Formula, Symmetry, Case, Functional, Remark, Result
"In-Ga-Zn oxide (amorphous, 10:1:1 metal atomic ratio)", -, "O atom (neighbours In at 2.06 Å (which has 5 O), In at 2.08 Å (4 O), In at 2.11 Å (5 O); 2.64 Å from the defect) at interstitial H (charge -1; as H on metal; nearest metals In at 1.9 Å, In at 2.2 Å, In at 2.6 Å, In at 3.2 Å and In at 3.3 Å)", r2SCAN ΔSCF, "not checked against measurements; a learned potential made the glass; usually not the lowest form at this charge; without the cell's charged background, about 0.2 eV higher per unit of positive charge", ΔBE(O 1s) relative to the O mean in the defect-free film -0.38 eV
low-density amorphous structure of InGaZnO4 at 4.75 grams per cubic centimetre, -, "O atom (of a hydroxyl; neighbours Ga at 1.92 Å (which has 4 O), In at 2.21 Å (5 O); H at 0.992 Å; 0.99 Å from the defect) at interstitial H (charge -1; as a hydroxyl; nearest metals Ga at 2.5 Å, Zn at 2.7 Å, In at 2.8 Å, In at 3.1 Å and In at 3.1 Å)", HSE06 ΔSCF on r2SCAN geometries, "a learned potential made the glass; metals trap two of the electrons, and in HSE06 such forms are almost never as stable as charge +1; includes a lasting rearrangement of the glass; without the cell's charged background, about 0.2 eV higher per unit of positive charge", ΔBE(O 1s) relative to the O mean in the defect-free film 1.38 eV
a-SiO2 on (-201)-oriented β-Ga2O3, -, O atom (bonded to 2 Si at 1.66 to 1.70 Å and 1 Ga at 2.12 Å; 1.5 Å into the amorphous SiO2 from the interface) in a stack, PBEsol ΔSCF on HSE06 geometries, atoms' shifts narrowly missed their lab check; one small model of the interface; includes this model's interface dipole, O 1s core-level shift relative to the mean binding energy inside the β-Ga2O3 1.76 eV; initial-state part of the O 1s shift (relative to the mean line inside the β-Ga2O3) 0.87 eV; final-state (screening) part of the O 1s shift (relative to the mean line inside the β-Ga2O3) 0.89 eV
monoclinic HfO2(001) slab supported on non-crystalline SiO2, -, O atom (bonded to 1 Si at 1.67 Å and 2 Hf at 2.12 to 2.32 Å; 3.0 Å from the defect's centre; 0.5 Å into the monoclinic HfO2 from the interface) at an O vacancy (charge 0; 1.8 Å into the monoclinic HfO2 from the interface) in a stack, PBEsol ΔSCF on HSE06 geometries, atoms' shifts narrowly missed their lab check; one small model of the interface, "O 1s chemical shift relative to the same atom in the absence of the defect -0.04 eV; O 1s ΔBE, initial-state part (with defect minus without, same atom) 0.03 eV; final-state term of ΔE_B(O 1s) relative to the same atom in the defect-free model -0.07 eV"
"In-Ga-Zn oxide (amorphous, 3:1:2 metal atomic ratio)", -, "O atom (neighbours Zn at 1.94 Å (which has 4 O), In at 2.08 Å (5 O), In at 2.13 Å (5 O); 2.63 Å from the defect) at an O vacancy holding two H (charge 0; as two H on metals; the missing O was bonded to 4 In; nearest metals In at 1.9 Å, In at 2.2 Å, In at 2.4 Å, In at 2.4 Å and Ga at 3.4 Å)", LAK ΔSCF on r2SCAN geometries, not checked against measurements; a learned potential made the glass, ΔBE(O 1s) relative to the O mean in the defect-free film -0.63 eV
"gallium zinc oxide (amorphous, 1 Ga per 2 Zn)", -, O atom (of those within 4 Å) whose 1s level changes most at interstitial H (charge -1), LAK ΔSCF on r2SCAN geometries, "not checked against measurements; a learned potential made the glass; without the cell's charged background, about 0.2 eV higher per unit of positive charge; some sites include a lasting rearrangement of the glass; most sites probably have a lower form", "mean O 1s core-level binding-energy shift over 8 sites (relative to the O mean in the defect-free film) -0.13 eV; minimum ΔE_B(O 1s) over 8 sites, referenced to the mean for O in the defect-free film -0.74 eV; O 1s binding energy minus its mean over O atoms in the defect-free film, highest of 8 sites 0.13 eV"
ordered Hf0.5Zr0.5O2, "Pc, monoclinic", "Y–vacancy complex (Y_Zr–V_O), polar orthorhombic phase, Hf and Zr in alternate (001) planes, charge +1, on the O site with 2 Zr at 2.04 to 2.16 Å and 1 Hf at 2.13 Å, atom: O with 2 Hf at 2.11 to 2.22 Å, 1 Zr at 2.19 Å and 1 Y at 2.27 Å, 2.3 Å from the defect", r2SCAN ΔSCF, such values missed their lab check, ΔE_B(O 1s) relative to the same site in the perfect lattice -0.14 eV; O 1s BE shift referenced to the mean over O sites in the pristine host 0.08 eV; initial-state contribution to the O 1s core-level shift relative to the same site in the perfect crystal -0.18 eV; core-hole screening component of the oxygen 1s XPS chemical shift vs. the same crystallographic site in the defect-free crystal 0.04 eV
"In-Ga-Zn oxide (amorphous, 2:1:3 metal atomic ratio)", -, "O atom (of a hydroxyl; neighbours Zn at 2.07 Å (which has 5 O), In at 2.23 Å (6 O), In at 2.30 Å (6 O); H at 0.986 Å; 0.99 Å from the defect) at interstitial H (charge +1; as a hydroxyl; nearest metals In at 2.3 Å, Zn at 2.5 Å, In at 2.6 Å, Zn at 3.0 Å and In at 3.1 Å)", LAK ΔSCF on r2SCAN geometries, "a learned potential made the glass; without the cell's charged background, about 0.2 eV higher per unit of positive charge", ΔBE(O 1s) relative to the O mean in the defect-free film 1.15 eV
2H-MoS2, -, "O–H complex (O_S–H_i), 2H polytype, at the measured lattice, charge +1, atom: O with 1 H at 0.98 Å, 3 Mo at 2.17 Å and 1 S at 2.76 Å, part of the defect", r2SCAN ΔSCF, such values missed their lab check, O 1s core-level shift with respect to O_S in the 0 charge state 2.87 eV; initial-state O 1s binding-energy shift with respect to the O_S defect with charge 0 1.91 eV; final-state component of the O 1s CLS (vs. O_S with q = 0) 0.96 eV
amorphous In-Ga-Zn oxide (In:Ga:Zn = 1:1:2), -, "O atom (neighbours Ga at 1.85 Å (which has 4 O), Zn at 1.98 Å (3 O), Zn at 2.01 Å (4 O), Zn at 2.29 Å (4 O); 2.66 Å from the defect) at an O vacancy holding one H (charge -1; as H on metal; the missing O was bonded to 1 In and 2 Zn; nearest metals Zn at 1.6 Å, Zn at 1.9 Å, In at 2.0 Å, Zn at 3.0 Å and Zn at 3.1 Å)", r2SCAN ΔSCF, "not checked against measurements; a learned potential made the glass; it may ionize in a larger cell; metals trap two of the electrons, and in HSE06 such forms are almost never as stable as charge +1; without the cell's charged background, about 0.2 eV higher per unit of positive charge", ΔBE(O 1s) relative to the O mean in the defect-free film -0.09 eV
amorphous HfO2 with 6.7 OH per nm², -, "O atom (bonded to H and C, and to Hf of the surface; donating an H bond to O) of intact adsorbed BuOH, coverage 0.84 per nm²", PBEsol ΔSCF on r2SCAN+rVV10 geometries, "not checked against measurements; one small patch, and a learned potential made the glass", core-level O 1s binding-energy shift (relative to O bonded to H and C in gaseous BuOH) -1.23 eV
4H-SiC, -, "B–O complex (B_Si–O_i), 4H polytype, charge -1, on the Si site with 4 C at 1.89 to 1.90 Å, atom: O with 1 C at 1.42 Å and 1 B at 1.43 Å, part of the defect", r2SCAN ΔSCF, such values missed their lab check, O 1s core-level shift with respect to O_C in the +2 charge state -3.05 eV; initial-state O 1s binding-energy shift with respect to the O_C defect with charge +2 -3.68 eV; final-state component of the O 1s CLS (vs. O_C with q = +2) 0.63 eV
monoclinic HfO2(010) sandwiched between W(110) electrodes with 5.6 additional O atoms/nm², -, O atom (bonded to 4 Hf at 2.12 to 2.25 Å; 4.4 Å into the monoclinic HfO2(010) from the electrode's outer plane) in a stack, r2SCAN ΔSCF, atoms' shifts narrowly missed their lab check; one small model of the interface; the shift's zero is unsure by a few tenths of an eV, O 1s CLS vs. mean BE in m-HfO2(010) at 3–5.5 Å from the metal 0.36 eV
zincblende GaAs, "F-43m, cubic", "B–O complex (B_Ga–O_As), charge -1, atom: O with 1 B at 1.31 Å and 1 Ga at 1.97 Å, part of the defect", HSE06 ΔSCF on r2SCAN geometries, such values missed their lab check; one k-point can split like atoms by about 0.3 eV, O 1s core-level shift with respect to O_As in the +1 charge state -0.24 eV
amorphous In-Ga-Zn oxide (In:Ga:Zn = 2:1:2), -, "O atom (of a hydroxyl; neighbours In at 2.08 Å (which has 4 O), In at 2.15 Å (6 O); H at 0.985 Å; 0.98 Å from the defect) at interstitial H (charge +1; as a hydroxyl; nearest metals Ga at 2.4 Å, In at 2.4 Å, In at 2.7 Å, Zn at 2.8 Å and Zn at 3.0 Å)", r2SCAN ΔSCF, "a learned potential made the glass; without the cell's charged background, about 0.2 eV higher per unit of positive charge", ΔBE(O 1s) relative to the O mean in the defect-free film 1.09 eV
"indium zinc oxide (amorphous, 2 In per 1 Zn)", -, "O atom (neighbours In at 2.11 Å (which has 4 O), In at 2.16 Å (6 O), In at 2.17 Å (5 O), In at 2.33 Å (6 O); 2.71 Å from the defect) at interstitial H (charge -1; as H on metal; nearest metals In at 1.8 Å, In at 2.1 Å, In at 2.7 Å, Zn at 3.1 Å and Zn at 3.4 Å)", LAK ΔSCF on r2SCAN geometries, "not checked against measurements; a learned potential made the glass; usually not the lowest form at this charge; without the cell's charged background, about 0.2 eV higher per unit of positive charge", ΔBE(O 1s) relative to the O mean in the defect-free film 0.11 eV
(0001) face of ruthenium with 25% of its hcp hollows filled by oxygen in a 2×2 superstructure, -, "O atom (bonded to C) of intact adsorbed CO, adsorbed at a surface density of 0.99 × 10¹⁴ per cm²", RPBE ΔSCF on r2SCAN+rVV10 geometries, not checked against measurements, O 1s XPS chemical shift referenced to O bonded to C in the free CO molecule after addition of the adsorbate-free surface's work function -5.72 eV
α-quartz SiO2(0001) with 9.7 geminal silanols per nm², -, "O atom (bonded to O and Si of the surface) of adsorbed atomic O, coverage 0.70 per nm²", r2SCAN ΔSCF on r2SCAN+rVV10 geometries, "not checked against measurements; at best metastable, as a reacted form is lower; a bond of the surface opens; less sure, as electrons probably drifted into a level that the hole pulls down", "O 1s binding energy shift relative to O bonded to 2 H in gas-phase H2O -0.94 eV; O 1s BE shift due to final-state effects, referenced to O with 2 bonded H neighbors in H2O vapor -3.00 eV"
rutile SnO2, P42/mnm, "F on O's site next to In on Sn's site, charge 0, atom: O with 2 Sn at 2.02 to 2.04 Å and 1 In at 2.14 Å, 2.1 Å from the defect", PBEsol ΔSCF on r2SCAN geometries, such values missed their lab check, ΔBE(O 1s) vs. defect-free bulk -0.41 eV
"In-Ga-Zn oxide (amorphous, 2:1:1 metal atomic ratio)", -, "O atom (neighbours Ga at 1.80 Å (which has 4 O), Zn at 1.96 Å (4 O), In at 2.12 Å (6 O); 3.21 Å from the defect) at interstitial H (charge -1; as H on metal; nearest metals Zn at 1.6 Å, In at 1.8 Å, In at 3.2 Å, In at 3.4 Å and Ga at 3.5 Å)", HSE06 ΔSCF on r2SCAN geometries, "not checked against measurements; a learned potential made the glass; usually not the lowest form at this charge; includes a lasting rearrangement of the glass; without the cell's charged background, about 0.2 eV higher per unit of positive charge", ΔBE(O 1s) relative to the O mean in the defect-free film -0.33 eV
"hydroxylated monoclinic ZrO2(-111), with 4.5 bridging OH per nm²", -, "O atom (in C2F3O2; bonded to C, and to Zr of the surface; one of 2 alike) of the adsorbed product of the step OH* + CF3COOH → O2CCF3* + H2O, coverage 0.75 per nm²", r2SCAN ΔSCF on r2SCAN+rVV10 geometries, not checked against measurements; the product may have lower forms, "O 1s binding energy minus that of O bonded to C in gaseous CF3COOH -2.33 eV; O 1s BE shift, initial-state part (reference: O bonded to C in gas-phase CF3COOH) -0.39 eV; final-state component ΔE_final of the O 1s shift from O bonded to C in CF3COOH gas -1.94 eV"
GeO2/Ge(110) interface, -, O atom (bonded to 1 H at 0.98 Å and 1 Ge at 1.73 Å with an angle of 116°; 1.9 Å into the amorphous GeO2 from the interface) in a stack, r2SCAN ΔSCF on HSE06 geometries, atoms' shifts narrowly missed their lab check; one small model of the interface, "O 1s core-electron binding energy shift (ΔCEBE), with the a-GeO2 interior average set to zero -0.30 eV"
a-Al2O3-coated a-InGaZnO4, -, "O atom (bonded to 1 H at 0.98 Å, 1 Ga at 1.91 Å and 1 Zn at 1.92 Å; bonded to the added H; 1.7 Å into the amorphous InGaZnO4 from the interface) at an O vacancy with added 2 H (charge +4; 1.8 Å into the amorphous InGaZnO4 from the interface) in a stack", HSE06 ΔSCF, atoms' shifts narrowly missed their lab check; one small model of the interface; includes a wider rearrangement of the stack; atoms move off their sites; the passivant doesn't stay bonded at the defect; the defect has rebonded away from its first site, O 1s CLS vs. mean BE inside defect-free a-InGaZnO4 2.78 eV
cuprite (Cu2O), -, "Cu vacancy (V_Cu), charge -1, atom: O with 3 Cu at 1.81 to 1.82 Å, 1.6 Å from the defect", HSE06 ΔSCF on r2SCAN geometries, such values missed their lab check, ΔBE(O 1s) vs. defect-free bulk -1.94 eV